MnWO4 (space group P2/c), (001) surface, 7.5 Å film by PET-OMat-S (machine-learned potential) → surface energy σ 1.1 J/m2
NaSSbSe (space group R3m, no. 160) by PET-OMat-S (machine-learned potential) → formation energy from the elements -0.6 eV atom⁻¹
ScInN2 (space group P3m1), (11-20) surface, 3.5 Å film by HSEsol → IP 5.2 eV
CdHgIP (space group Pmm2, no. 25), Al-for-Hg substitution (Al_Hg), doped with 12.5% aluminum by DFT (PBEsol) → a 4.409 angstrom, lattice parameter b 4.479 angstrom, c-axis length 6.345 angstrom, mean dopant-site bond length (CN = 2) 2.334 angstrom, per-atom volume change ΔV/V_0 -0.360 %
Bi2SSb2Se2Te3, freestanding sheet by HSE06 hybrid DFT (remark: doubtful) → EA 4.6 eV
Al2GaInSb4(010) slab (space group Cm, no. 8), 6.6 Å slab by r2SCAN meta-GGA → surface energy σ 0.6 J/m2
6H-ZnS (space group P63mc), (10-10) surface, 7.7 Å film by r2SCAN meta-GGA → mean NN distance 2.216 angstrom, extent of the slab's atomic coordinates along the surface normal 7.105 angstrom, minimum distance between any two atoms 2.078 angstrom
iron palladium(10-10) slab (space group R-3m, no. 166), 4.6 Å slab by SevenNet-0 (machine-learned potential) → surface energy σ 1.7 J/m2
hexagonal nickel(II) telluride, neutral B in an interstitial position (B_i), (0001)-oriented, in-plane biaxial strain of +0.5%, supercell size 32 atoms by optB86b-vdW → DOS within ~0.4 eV of E_F 0.596 states/eV per atom
cinnabar mercury telluride by HSE06@PBE → theoretical max. energy gap near E_F 0.802 eV, theoretical energy gap between occupied and unoccupied states 0.802 eV; vs experiment: HgTe (zincblende, F-43m): band gap = 0.0 eV (298 K, zero-gap, direct)
GaInO3 (space group R3m, no. 160) by DFT (PBE) → elastic constant C44 79.28 GPa, Hill-averaged Poisson ratio 0.315, polycrystalline P-wave velocity 6.381 km s⁻¹, transverse wave speed c_T in a polycrystalline solid 3.316 km s⁻¹, Debye temperature Θ_D from the average sound velocity 482.8 K
Pb6S5Se (space group P2/m, no. 10) by DFT (PBE) → a 7.400 angstrom, lattice parameter b 4.272 angstrom, c-axis length 10.47 angstrom, density ρ 7.439 g cm⁻³, mean NN distance 3.008 angstrom, mean interatomic distance between selenium and its 6 nearest neighbouring atoms 3.070 angstrom